triclinic Ge4Se3S (P-1), Li interstitial defect, an ordered alloy by DD-RSH-CAM -> shortest Li–S separation, defect charge +1 2.33 Å